Computed values

At the HSE06 level, the (110) facet of hafnium molybdenum oxide (HfMoO4) (space group I41/amd) (7.0 Å thin film) (remark: doubtful: two programs disagree under PBEsol) shows a surface energy σ of 1.43 J/m².
At the r2SCAN level, the (001) facet of lanthanum silver oxide (La4Ag2O) (space group I4/mmm) (15.1 Å thin film) shows a surface energy σ of 0.73 J/m².
At the OFR2 level, a neutral vacant Au site (10-fold site) in Mg-Au-Bi compound MgAu5Bi (space group P4/mmm) (28-site supercell, all Δμ = 0 relative to the elemental phases) (remark: doubtful: it includes the strain energy of another functional's geometry) shows a ΔEf of 0.85 eV.
According to r2SCAN, the L10 NiCo (110) surface (8.6 Å thin film) has a workfunction of 4.68 eV.
At the r2SCAN level, the (010) surface of Fr2N2Br (space group C2/m) (5.0 Å film) shows an average distance from each atom to its closest neighbor of 2.442 angstrom, a film thickness t from the outermost nuclear positions of 2.825 angstrom and a closest atom–atom distance of 1.167 angstrom.
According to HSE06, Sc6ZnSe5 (space group C2/m) has a calculated electronic band gap of 0.00 eV.
According to PBEsol, neutral Al on the Mg site (next to 2 Cu and 10 Mg) in Mg-Cu-Al compound Mg14CuAl (space group P-6m2) (supercell of 48 atoms) (remark: doubtful) has an electronic DOS in a window of about ±0.4 eV centered on the Fermi energy of 0.365 states/eV per atom.
According to EAM (force field), the Ti-W-Co compound Ti4WCo3 (space group P4/mmm) has a V/N of 14.9 A^3/atom.
At the HSE06 level, a (10-11)-cut slab of Ti-Ta compound Ti2Ta (thickness ≈ 9 Å) shows an electronic DOS in a window of about ±0.2 eV centered on the Fermi energy of 1.293 states/eV per atom.
According to HSE06, Cu incorporated on the Pd sublattice in La-Pd-Ga-Al compound LaPdGa2Al4 (space group P4/mmm) (1 in every 4 substituted) (remark: doubtful: it includes the strain energy of another functional's geometry) has a ΔE_sub of 2.14 eV.
At the r2SCAN+D3(BJ) level, Hf4TeS3H4Br4 (space group R3m) shows an electron effective mass m* of 0.73 mₑ.
At the BEEF-vdW level, the (100) surface of NaMg2InSe4 (space group I-42m) (15.6 Å film) shows an ionization potential (IP) of 5.69 eV.